Simulation summary

tetragonal Ag7 Cu1 Nb4 O24 Ta4 (I4mm) by HSE06 hybrid DFT => magnetization M 0.00 μB/atom